According to MACE-MPA-0 (machine-learned potential), CoNi3HfZrSi4 in P2 has a bulk modulus of 166 GPa.